{"compound": "monoclinic Bi₂In₆SbTe₂Se", "space_group": "Cm", "method": "DFT-r2SCAN", "remark": "doubtful: the cell and its end members may not have kept one structure", "mixing enthalpy with respect to C2/m In₆Sb₃Te₂Se and C2/m In₆Bi₃Te₂Se [meV/atom]": -0.472}
{"compound": "monoclinic BiIn₆Sb₂Te₂Se", "space_group": "C2/m", "method": "DFT-PBEsol", "remark": "doubtful: the cell and its end members may not have kept one structure", "mixing enthalpy with respect to C2/m In₆Sb₃Te₂Se and C2/m In₆Bi₃Te₂Se [meV/atom]": -0.486}